First-principles data

The (20-3) surface of ordered Mg0.2Cd0.8Sb0.3As1.7 [C2, monoclinic] was studied in r²SCAN+rVV10 (remark: perhaps lowered by a distortion), where its surface formation energy equals 0.70 J/m2. Within r²SCAN+rVV10, the (241) surface of silver mercury bromide (Ag2HgBr4) [Cmmm, orthorhombic] is found to have a surface formation energy of 0.27 J/m2. Within DFT (r2SCAN), the (201) surface of gold iridium oxide (AuIr3O8) [Cmmm, orthorhombic] is found to have a surface formation energy of 1.27 J/m2. The (11-20) surface of calcium titanium oxide (CaTiO3) [R3c, rhombohedral] was studied in DFT (r2SCAN), where its surface formation energy equals 1.24 J/m2. Within DFT (r2SCAN), the (10-12) surface of intermetallic Mg2Zn3Ga [P63/mmc, hexagonal] is found to have a surface formation energy of 0.85 J/m2. The (511) surface of Be7GeN6 [C222, orthorhombic] was studied in DFT (r2SCAN) (remark: may be polar), where its surface formation energy equals 1.91 J/m2. The (21-31) surface of intermetallic SrCo2Al9 [P6/mmm, hexagonal] (nonmagnetic calculation) was studied in DFT (r2SCAN), where its surface formation energy equals 1.50 J/m2. The (011) surface of calcium lanthanum rhodium oxide (CaLa3Rh4O14) [Pmma, orthorhombic] was studied in DFT (r2SCAN), where its surface formation energy equals 1.03 J/m2. The (100) surface of pyrite-type CdSe2 [Pa-3, cubic] was studied in r²SCAN+rVV10, where its surface formation energy equals 0.41 J/m2. The (01-12) surface of platinum aluminum oxide (PtAlO2) [R-3m, rhombohedral] was studied in DFT (r2SCAN), where its surface formation energy equals 1.48 J/m2. The (10-14) surface of bismuth mercury oxide (Bi2Hg3O6) [R-3c, rhombohedral] was studied in r²SCAN+rVV10 (remark: perhaps lowered by a distortion), where its surface formation energy equals 0.36 J/m2. Within DFT (r2SCAN), the (010) surface of BeSiP2 [Pna21] is found to have a surface formation energy of 1.06 J/m2. Within DFT (r2SCAN), the (010) surface of Nb2TaCs3O6F6 [Pc, monoclinic] is found to have a surface formation energy of 0.32 J/m2. Within DFT (r2SCAN), the (210) surface of FeSi-type SnRh is found to have a surface formation energy of 1.19 J/m2. The (10-10) surface of wurtzite CdSe [P63mc] was studied in DFT (r2SCAN), where its surface formation energy equals 0.33 J/m2. Within DFT (r2SCAN), the (0001) surface of Lu3InO6 [R-3] is found to have a surface formation energy of 1.54 J/m2. Within DFT (r2SCAN), the (111) surface of SiO2 [C2] (remark: may be polar) is found to have a surface formation energy of 2.05 J/m2. Measurements on SiO2 (phase not stated) find a mean surface energy of 0.287 J/m² (surface free energy in vacuo). The (2-1-13) surface of B6TeO12 [R-3, rhombohedral] was studied in DFT (r2SCAN), where its surface formation energy equals 0.77 J/m2. The (11-1) surface of P4S6 [P21/c, monoclinic] was studied in r²SCAN+rVV10, where its surface formation energy equals 0.15 J/m2. The (116) surface of MgNaCs3Se2I2 [I-4m2, tetragonal] was studied in r²SCAN+rVV10, where its surface formation energy equals 0.35 J/m2. Within DFT (r2SCAN), the (110) surface of Au3Zn2CuSi2Te8 [P-4, tetragonal] is found to have a surface formation energy of 0.34 J/m2. Within DFT (r2SCAN), the (113) surface of intermetallic Li2MgGa [P4/nmm, tetragonal] is found to have a surface formation energy of 0.86 J/m2. Within DFT (r2SCAN), the (211) surface of intermetallic CoNiBe2 [P4/mmm, tetragonal] (nonmagnetic calculation) is found to have a surface formation energy of 3.28 J/m2. Within DFT (r2SCAN), the (001) surface of TcMo4GeB2 [I4/mcm, tetragonal] is found to have a surface formation energy of 2.39 J/m2.